DFT results

YNiZnSi₂ (space group I4̄m2) | DFT-HSE06 | computed band gap 0.00 eV